Calculations on LaPdGeP(100) [P4/nmm] (8.3 Å thin film) with r2SCAN+SOC yield a work function of 3.76 eV.
Calculations on an Ir-on-Mn substitution in manganese aluminum [Pm-3m] (1 out of 16) with PBEsol+DMFT yield a largest lasting moment of a d shell in the paramagnet of 2.093 μB and a largest instantaneous moment of a d shell of 2.639 μB.
With DFT-HSE06, we obtain for thallous triiodide(010) [Pnma] (6.2 Å thin film) a calculated band gap of 2.78 eV.
With HISS, we obtain for Y<sub>3</sub>Sc<sub>2</sub>AlN<sub>6</sub>(010) [C2/m] (14.7 Å thin film) a calculated band gap of 1.81 eV.
With DFT-PBEsol, we obtain for a Cu-on-Mg substitution in Ca<sub>4</sub>MgAu [F-43m] (1 out of 4) a substitution energy of 0.63 eV.
With DFT (LDA), we obtain for a Rb-on-Cs substitution in Cs<sub>2</sub>MgSnTe<sub>4</sub> [I-42m] (1 out of 8) (remark: doubtful: it includes the strain energy of another functional's geometry) a substitution energy of 0.18 eV.
Calculations on ordered Ge<sub>0.25</sub>Si<sub>0.75</sub>(100) [Pmmn] (7.8 Å thick hydrogen-passivated film) with HISS yield an ionization potential of 5.29 eV.
With MACE-MPA-0 (machine-learned potential), we obtain for a Mg-on-Sn substitution in stannite Cu<sub>2</sub>HgSnSe<sub>4</sub> (1 out of 4) a substitution energy of -0.98 eV.